First-principles data

compound & space group & functional & result \\
\hline
LiPbAuSe$_2$ & P2/c & r²SCAN+rVV10 & field gradient Vzz (Au) -48.9 ×10²¹ V/m²; field gradient's asymmetry (Au) 0.06; quadrupole coupling size (Au) 647 MHz; highest NQR line (Au) 324 MHz \\
SrIrIn4 & Pmma & DFT-r2SCAN & field gradient Vzz (Ir) 1.32 ×10²¹ V/m²; field gradient's asymmetry (Ir) 0.87 \\
Ti$_3$VIr$_2$ & P$\bar{3}$m1 & DFT-r2SCAN & field gradient Vzz (Ir) 1.63 ×10²¹ V/m²; field gradient's asymmetry (Ir) 0.00 \\
LaAuAl4Ge2 & R-3m & DFT-r2SCAN & field gradient Vzz (Au) 5.86 ×10²¹ V/m²; field gradient's asymmetry (Au) 0.00 \\
RhIrPt & I4mm & DFT-r2SCAN & field gradient Vzz (Ir) 0.69 ×10²¹ V/m²; field gradient's asymmetry (Ir) 0.00; quadrupole coupling size (Ir) 13.7 MHz; highest NQR line (Ir) 6.84 MHz \\
Ca$_8$Rh$_3$Au$_2$ & Cmmm & DFT-r2SCAN & field gradient Vzz (Au) -4.24 ×10²¹ V/m²; field gradient's asymmetry (Au) 0.04; quadrupole coupling size (Au) 56.0 MHz; highest NQR line (Au) 28.0 MHz \\
HgC4N2H4Br2 & Imma & r²SCAN+rVV10 & field gradient Vzz (Hg) -6.06 ×10²¹ V/m²; field gradient's asymmetry (Hg) 0.82; quadrupole coupling size (Hg) 56.7 MHz; highest NQR line (Hg) 31.3 MHz; field gradient's asymmetry (N) 0.16 \\
Y$_3$Mg$_3$Ir$_2$Pd & P$\bar{6}$2m & DFT-r2SCAN & field gradient Vzz (Ir) 16.9 ×10²¹ V/m²; field gradient's asymmetry (Ir) 0.00; quadrupole coupling size (Ir) 334 MHz; highest NQR line (Ir) 167 MHz \\